Computed values

- Mg2Sc in No. 194: PET-OMAD-S (machine-learned potential) volume 23.0 Å³ per atom
- CoNi3Si8 in No. 65, Ru atom occupying a Ni lattice site (Ru(Ni)) (site 1 of 2), 1 of 6 replaced: PBEsol unit-cell parameter a 7.613 Å, lattice parameter b 10.82 Å, unit cell dimension c 3.803 Å, ⟨dNN⟩ (dopant site, 8-fold coordination) 2.381 Å, change in cell volume per atom 2.152 %
- polar orthorhombic HfO2 in No. 29, (010)-oriented surface, 15.1 Å thick film: PBE IP 7.04 eV
- GeSi5 in No. 10: PBE calculated widest band gap in the vicinity of the Fermi level 0.579 eV, calculated energy gap between occupied and unoccupied states 0.579 eV